According to r2SCAN with HSE06 band edges, the Sc₃Si₅/zinc sulfide (110) interface (remark: this method failed a lab check: a barrier's change between two contacts on one III–V crystal; this method failed a lab check: a barrier's change between two nitrides or other such compounds on Si or Ge) has an electron injection barrier of 0.883 eV and a hole injection barrier of 2.48 eV.
At the r2SCAN+rVV10 with HSE06 band edges level, Fm-3m Ag(100) on Ia-3d Y3Al5O12(100), fit 3 (remark: this method failed a lab check: a barrier's change between two metals on one substrate) shows an electron injection barrier of 2.45 eV and a hole injection barrier of 3.79 eV.
According to r2SCAN+rVV10 with HSE06 band edges, a vanadium(110)/tungsten diselenide (0001) Schottky contact (remark: this method failed a lab check: a barrier's change between two metals on one substrate) has an electron injection barrier of 0.628 eV and a hole injection barrier of 0.787 eV.
According to r2SCAN+rVV10 with HSE06 band edges, the 1L-α-In₂Se₃ (tetrahedral indium down)/aluminum(110) interface (remark: the sheet didn't stay whole; this method failed a lab check: a barrier's change between two contacts, against spectra) has an electron injection barrier of 0.296 eV and a hole injection barrier of 1.24 eV.
According to r2SCAN with HSE06 band edges, the pentatitanium trisilicide/aluminum arsenide (001) interface (remark: this method failed a lab check: a barrier's change between two contacts on one III–V crystal; this method failed a lab check: a barrier's change between two nitrides or other such compounds on Si or Ge) has an electron injection barrier of 0.917 eV and a hole injection barrier of 1.08 eV.
According to r2SCAN+rVV10 with HSE06 band edges, a TmIn₃(100)/cubic carbon(100) Schottky contact (remark: this method failed a lab check: a barrier's change between two metals on one substrate; 4f levels left out) has an electron injection barrier of 4.44 eV and a hole injection barrier of 0.870 eV.
At the r2SCAN+rVV10 with HSE06 band edges level, P6/mmm YCo5(11-21) on Pm-3m RbCaF3(100) (remark: this method failed a lab check: a barrier's change between two metals on one substrate) shows an electron injection barrier of 2.65 eV and a hole injection barrier of 6.07 eV.
According to r2SCAN+rVV10 with HSE06 band edges, a copper(111)/praseodymium oxyselenide (0001) Schottky contact (remark: this method failed a lab check: a barrier's change between two metals on one substrate; 4f levels left out) has an electron injection barrier of 1.22 eV and a hole injection barrier of 1.78 eV.
At the r2SCAN with HSE06 band edges level, Tm on AlAs(110) (remark: this method failed a lab check: a barrier's change between two contacts on one III–V crystal; this method failed a lab check: a barrier's change between two nitrides or other such compounds on Si or Ge; 4f levels left out) shows an electron injection barrier of 0.451 eV and a hole injection barrier of 1.54 eV.
At the r2SCAN+rVV10 with HSE06 band edges level, Im-3m Nb(110) on F-43m NbFeSb(110) (remark: this method failed a lab check: a barrier's change between two metals on one substrate) shows an electron injection barrier of 0.494 eV and a hole injection barrier of 0.762 eV.
At the r2SCAN+rVV10 with HSE06 band edges level, Im-3m K(100) on P4/nmm LiOH(001) (remark: this method failed a lab check: a barrier's change between two metals on one substrate) shows an electron injection barrier of 0.949 eV and a hole injection barrier of 5.24 eV.
According to r2SCAN+rVV10 with HSE06 band edges, the nickel(111)–cadmium fluoride (110) interface has an electron injection barrier of 0.569 eV.
At the r2SCAN+rVV10 with HSE06 band edges level, a platinum silicide (011)/tin dioxide (101) Schottky contact (remark: this method failed a lab check: a barrier's change between two metals on one substrate) shows an electron injection barrier of -0.281 eV and a hole injection barrier of 3.13 eV.
According to r2SCAN+rVV10 with HSE06 band edges, a copper(110)/silver gallium selenide (101) Schottky contact (remark: this method failed a lab check: a barrier's change between two metals on one substrate) has an electron injection barrier of 0.176 eV and a hole injection barrier of 1.21 eV.
According to r2SCAN+rVV10 with HSE06 band edges, Pnma PdSi(111) on Fm-3m ScN(100) (remark: this method failed a lab check: a barrier's change between two metals on one substrate) has an electron injection barrier of -0.101 eV and a hole injection barrier of 1.02 eV.
According to r2SCAN+rVV10 with HSE06 band edges, P21/m HfTe3(001) on Ia-3 Sc2O3(110) (remark: this method failed a lab check: a barrier's change between two metals on one substrate) has an electron injection barrier of 4.30 eV and a hole injection barrier of 1.39 eV.
According to r2SCAN+rVV10 with HSE06 band edges, an iridium monosilicide (010)/tetragonal barium titanate (110) Schottky contact (remark: this method failed a lab check: a barrier's change between two metals on one substrate) has an electron injection barrier of 0.0329 eV and a hole injection barrier of 3.25 eV.
At the r2SCAN+rVV10 with HSE06 band edges level, a trinickel phosphide (110)/Sr₄P₂O(110) Schottky contact (remark: this method failed a lab check: a barrier's change between two metals on one substrate) shows an electron injection barrier of 1.31 eV and a hole injection barrier of 0.594 eV.
At the r2SCAN+rVV10 with HSE06 band edges level, a PtTe(0001)/SiC₂N₄(100) Schottky contact (remark: this method failed a lab check: a barrier's change between two metals on one substrate) shows an electron injection barrier of 3.30 eV and a hole injection barrier of 2.26 eV.
According to r2SCAN+rVV10 with HSE06 band edges, monolayer MoS2 on NbN(100) (remark: this method failed a lab check: a barrier's change between two contacts, against spectra) has an electron injection barrier of 0.268 eV and a hole injection barrier of 1.81 eV.
According to r2SCAN+rVV10 with HSE06 band edges, a nickel arsenide (10-10)/orthorhombic bismuth vanadate (010) Schottky contact (remark: this method failed a lab check: a barrier's change between two metals on one substrate) has an electron injection barrier of 0.853 eV and a hole injection barrier of 2.70 eV.
At the r2SCAN+rVV10 with HSE06 band edges level, a LaZn₅(10-10)/tetragonal barium titanate (110) Schottky contact (remark: this method failed a lab check: a barrier's change between two metals on one substrate) shows an electron injection barrier of 0.0585 eV and a hole injection barrier of 3.23 eV.
At the r2SCAN+rVV10 with HSE06 band edges level, a titanium monosilicide (110)/tungsten diselenide (0001) Schottky contact (remark: this method failed a lab check: a barrier's change between two metals on one substrate) shows an electron injection barrier of 0.412 eV and a hole injection barrier of 1.00 eV.
At the r2SCAN+rVV10 with HSE06 band edges level, a silver(110)/SrZrN₂(10-14) Schottky contact (remark: this method failed a lab check: a barrier's change between two metals on one substrate) shows an electron injection barrier of 0.0209 eV and a hole injection barrier of 1.13 eV.
According to r2SCAN+rVV10 with HSE06 band edges, a ruthenium diboride (110)/aluminum fluoride (11-20) Schottky contact (remark: this method failed a lab check: a barrier's change between two metals on one substrate) has an electron injection barrier of 3.69 eV and a hole injection barrier of 7.05 eV.
According to r2SCAN+rVV10 with HSE06 band edges, a scandium trialuminide (100)/hafnium triselenide (001) Schottky contact (remark: this method failed a lab check: a barrier's change between two metals on one substrate) has an electron injection barrier of 0.123 eV and a hole injection barrier of 0.703 eV.
At the r2SCAN+rVV10 with HSE06 band edges level, a PrCd(111)/MgB₉N(0001) Schottky contact (remark: this method failed a lab check: a barrier's change between two metals on one substrate; 4f levels left out) shows an electron injection barrier of 0.710 eV and a hole injection barrier of 1.64 eV.
According to r2SCAN+rVV10 with HSE06 band edges, a δ-NbN(100)/HgCdTe₂(001) [zincblende (100)] Schottky contact (remark: this method failed a lab check: a barrier's change between two metals on one substrate) has an electron injection barrier of -0.415 eV and a hole injection barrier of 0.847 eV.
At the r2SCAN+rVV10 with HSE06 band edges level, a Ta₅N₆(0001)/aluminum antimonide (111)A Schottky contact, lattice match 2 (remark: this method failed a lab check: a barrier's change between two metals on one substrate) shows an electron injection barrier of 0.307 eV and a hole injection barrier of 1.25 eV.
According to r2SCAN+rVV10 with HSE06 band edges, Im-3m Cr(110) on P63/m LaBr3(10-10) (remark: this method failed a lab check: a barrier's change between two metals on one substrate) has an electron injection barrier of 0.906 eV and a hole injection barrier of 3.50 eV.
At the r2SCAN+rVV10 with HSE06 band edges level, a LaPb₃(110)/zinc selenide (110) Schottky contact (remark: this method failed a lab check: a barrier's change between two metals on one substrate) shows an electron injection barrier of 0.822 eV and a hole injection barrier of 1.52 eV.
At the r2SCAN+rVV10 with HSE06 band edges level, a LaPd₃(110)/lithium cobalt oxide (10-14) Schottky contact (remark: this method failed a lab check: a barrier's change between two metals on one substrate) shows an electron injection barrier of 1.88 eV and a hole injection barrier of 2.38 eV.